Computed values

[DFT (r2SCAN)] Fe6BGe2 (P-62m), point defect Si_Ge, sublattice concentration 1/6: substitutional energy = -0.70 eV
[DFT (r2SCAN)] HfNb5C3N3 (P3m1), Zr substituting for Hf, 1 in 4: substitutional energy = 0.16 eV
[hybrid DFT (HSE06)] Cd7SSe2Te4 (Cm), point defect Hg_Cd (site 4 of 7), sublattice concentration 1/14 (remark: doubtful: it includes the strain energy of another functional's geometry): substitutional energy = 0.90 eV
[DFT (r2SCAN)] SnSb2Te4 (R-3m), point defect Bi_Sn, sublattice concentration 1/4 (remark: doubtful: it includes the strain energy of another functional's geometry): substitutional energy = 0.66 eV
[rev-vdW-DF2] ZrSnS4 (Pmn21), Bi substituting for Sn, 1 in 4: substitutional energy = 0.86 eV
[rVV10] Sn2La6NO (Fm-3m), point defect As_N, sublattice concentration 1/4 (remark: doubtful: it includes the strain energy of another functional's geometry): substitutional energy = 2.69 eV
[r2SCAN+rVV10] Pt3Al (I4/mcm), Au substituting for Pt (site 1 of 2), 1 in 24: substitutional energy = 0.61 eV
[DFT (r2SCAN)] AgIr3La2Sb4 (C222), point defect Ga_Sb (site 3 of 3), sublattice concentration 1/12: substitutional energy = 0.26 eV
[PET-OMat-S+D3(BJ) (machine-learned potential)] Ga5In3Se6S2 (Pm), point defect Al_Ga (site 4 of 5), sublattice concentration 1/10: substitutional energy = -0.35 eV
[DFT (PBEsol)] SnIr2La5 (Fmmm), point defect Al_Sn, sublattice concentration 1/4: substitutional energy = 1.43 eV
[PET-OMat-S (machine-learned potential)] fcc Pd, point defect Ge_Pd, sublattice concentration 1/27: substitutional energy = -1.67 eV
[hybrid DFT (HSE06)] GeSb4STe6 (P-3m1), point defect Cd_Sb (next to 6 Te), sublattice concentration 1/16 (remark: doubtful: it includes the strain energy of another functional's geometry): substitutional energy = -0.29 eV
[DFT (PBEsol)] Ga2Co2Ir2FeMn (P-4m2), point defect Ti_Mn, sublattice concentration 1/4: substitutional energy = -1.59 eV
[rev-vdW-DF2] InLa4Te3 (I4/mmm), point defect Pb_In, sublattice concentration 1/4 (remark: doubtful: it includes the strain energy of another functional's geometry): substitutional energy = -0.41 eV
[WC] Al6Cu3Co (P3m1), point defect Hg_Al (site 6 of 6), sublattice concentration 1/18 (remark: doubtful: it includes the strain energy of another functional's geometry): substitutional energy = 0.29 eV
[PET-MAD-S 1.6 (machine-learned potential)] AlGa3In4Sb8 (Pm), point defect Hg_Ga (site 1 of 3), sublattice concentration 1/6: substitutional energy = 0.74 eV
[PET-OMat-S (machine-learned potential)] HgMgS2 (R-3m), point defect Sb_S, sublattice concentration 1/14: substitutional energy = 2.47 eV
[DFT (PBEsol)] TiAl2 (Cmmm), Ag substituting for Al (site 1 of 3), 1 in 24: substitutional energy = 0.47 eV
[PET-OMat-S (machine-learned potential)] IrCr3 (Pm-3n), point defect Ti_Ir, sublattice concentration 1/8: substitutional energy = 0.81 eV
[optB88-vdW] SnHfS4 (Imma), point defect In_Hf, sublattice concentration 1/4 (remark: doubtful: it includes the strain energy of another functional's geometry): substitutional energy = 4.38 eV
[DFT (PBEsol)] CdBeSe2 (Pmc2_1), point defect As_Se (site 1 of 2), sublattice concentration 1/16: substitutional energy = 2.12 eV
[rev-vdW-DF2] Ba2Al4Si3Ge (C222), Sb substituting for Si (5-fold site), 1 in 9 (remark: doubtful: it includes the strain energy of another functional's geometry): substitutional energy = 0.01 eV
[PET-OMat-S+D3(BJ) (machine-learned potential)] CdI2 (P-3m1), point defect Te_I (site 2 of 5), sublattice concentration 1/30: substitutional energy = 1.97 eV
[hybrid DFT (HSE06)] PdHf2Si2 (C2/m), point defect As_Si (next to 5 Hf, 3 Pd and 1 Si), sublattice concentration 1/12 (remark: doubtful: it includes the strain energy of another functional's geometry): substitutional energy = 0.45 eV